First-principles data

crystal  system  method  remark  result
substitutional F at the O site in low-density amorphous InGaZnO4 (ρ = 5.53 g/cm³)  at an O site originally bonded to Ga at 1.87 Å, In at 2.11 Å, In at 2.24 Å, In at 2.42 Å  HSE06 (relaxed in HSE06)  a learned potential made the glass; not checked against measurements; one site in one model; includes a lasting rearrangement of the glass  reaction energy for filling the oxygen vacancy with ½F2 (charge state 0 → +1, Fermi level at the CBM, negative if favorable) -4.28 eV; reaction energy for filling the oxygen vacancy with ½F2 (charge state +2 → +1, Fermi level at the CBM, negative if favorable) -4.46 eV
chlorine-on-oxygen substitutional defect in Ga2O3 (amorphous)  at an O site originally bonded to Ga at 1.90 Å, Ga at 1.90 Å, Ga at 1.98 Å  DD-PBE0  a learned potential made the glass; not checked against measurements; one site in one model  reaction energy for filling the oxygen vacancy with ½Cl2 (charge state 0 → +1, Fermi level at the CBM, negative if favorable) -0.38 eV; reaction energy for filling the oxygen vacancy with ½Cl2 (charge state +2 → +1, Fermi level at the CBM, negative if favorable) -2.70 eV
substitutional F on the O site in amorphous In-Zn-O (In:Zn = 1:2)  mean over sites  HISS  a learned potential made the glass; not checked against measurements  reaction energy for filling the oxygen vacancy with ½F2 (charge state +2 → +1, Fermi level at the CBM, negative if favorable) -4.58 eV